## MgCd3Te4 (Amm2)
r²SCAN+rVV10 results
remark: no self-trapped carrier was found
hole self-trapping energy: 0.00 eV

## cubic barium zirconium titanium oxide (Ba<sub>4</sub>Zr<sub>3</sub>TiO<sub>12</sub>) (Im-3m, cubic)
DFT-r2SCAN results
hole self-trapping energy: 0.541 eV
depth of the self-trapped hole's level: 1.59 eV

## monoclinic SbS<sub>2</sub> (C2/m, monoclinic)
r²SCAN+rVV10 results
remark: no self-trapped carrier was found
hole self-trapping energy: 0.00 eV

## TlBC4N4 (I41/a)
DFT-r2SCAN results
hole self-trapping energy: 1.28 eV
depth of the self-trapped hole's level: 2.82 eV

## LiCuIn2S4 (I-4)
DFT-r2SCAN results
remark: no self-trapped carrier was found
hole self-trapping energy: 0.00 eV

## BaCu2SnSe4 (Ama2)
DFT-r2SCAN results
remark: no self-trapped carrier was found
hole self-trapping energy: 0.00 eV

## Cs2Sn2O3 (I213)
DFT-r2SCAN results
remark: no self-trapped carrier was found
hole self-trapping energy: 0.00 eV

## trigonal AlSiCN (P3m1, trigonal)
r²SCAN+rVV10 results
remark: no self-trapped carrier was found
hole self-trapping energy: 0.00 eV

## MgHf(BO3)2 (R-3)
r²SCAN+rVV10 results
hole self-trapping energy: 0.798 eV
depth of the self-trapped hole's level: 2.20 eV

## monoclinic Zr<sub>2</sub>ON<sub>2</sub> (C2/m, monoclinic)
DFT-r2SCAN results
remark: no self-trapped carrier was found
hole self-trapping energy: 0.00 eV

## tetragonal ZnCu<sub>2</sub>SiTe<sub>4</sub> (I-4, tetragonal)
DFT-r2SCAN results
remark: no self-trapped carrier was found
hole self-trapping energy: 0.00 eV

## orthorhombic rubidium yttrium copper sulfide (RbY<sub>2</sub>CuS<sub>4</sub>) (Cmcm, orthorhombic)
r²SCAN+rVV10 results
remark: no self-trapped carrier was found
hole self-trapping energy: 0.00 eV

## orthorhombic cesium copper oxide (CsCuO) (Cmcm, orthorhombic)
r²SCAN+rVV10 results
remark: no self-trapped carrier was found
hole self-trapping energy: 0.00 eV

## SbTe2F6 (P-1)
r²SCAN+rVV10 results
hole self-trapping energy: 0.428 eV
depth of the self-trapped hole's level: 1.15 eV

## monoclinic magnesium zinc telluride (Mg<sub>2</sub>ZnTe<sub>3</sub>) (Cc, monoclinic)
r²SCAN+rVV10 results
remark: no self-trapped carrier was found
hole self-trapping energy: 0.00 eV

## rhombohedral indium sulfide (InS) (R-3m, rhombohedral)
r²SCAN+rVV10 results
remark: no self-trapped carrier was found
hole self-trapping energy: 0.00 eV

## triclinic ordered Hf<sub>0.25</sub>Zr<sub>0.75</sub>O<sub>2</sub> (P1, triclinic)
DFT-r2SCAN results
hole self-trapping energy: 0.40 eV
depth of the self-trapped hole's level: 1.25 eV
depth of the level of a hole self-trapped on O: 1.25 eV

## orthorhombic ordered In<sub>0.5</sub>Al<sub>0.5</sub>N (Pmc2<sub>1</sub>, orthorhombic)
DFT-r2SCAN results
remark: no self-trapped carrier was found
hole self-trapping energy: 0.00 eV

## orthorhombic Mg<sub>3</sub>Se<sub>2</sub>S (Cmc2<sub>1</sub>, orthorhombic)
DFT-r2SCAN results
hole self-trapping energy: 0.34 eV
depth of the self-trapped hole's level: 1.69 eV

## trigonal barium niobium oxide (Ba<sub>4</sub>Nb<sub>2</sub>O<sub>9</sub>) (P321, trigonal)
DFT-r2SCAN results
hole self-trapping energy: 0.894 eV
depth of the self-trapped hole's level: 2.24 eV

## tetragonal Al<sub>2</sub>GeTe (I-42d, tetragonal)
r²SCAN+rVV10 results
remark: no self-trapped carrier was found
hole self-trapping energy: 0.00 eV

## Cd3ZnSe4 (P-43m)
r²SCAN+rVV10 results
remark: no self-trapped carrier was found
hole self-trapping energy: 0.00 eV

## monoclinic hafnium tin oxide (HfSnO<sub>4</sub>) (P2/c, monoclinic)
DFT-r2SCAN results
hole self-trapping energy: 0.69 eV
depth of the self-trapped hole's level: 1.91 eV
depth of the level of a hole self-trapped on O: 1.91 eV

## monoclinic CaGeO<sub>3</sub> (C2/c, monoclinic)
DFT-r2SCAN results
hole self-trapping energy: 0.899 eV
depth of the self-trapped hole's level: 2.26 eV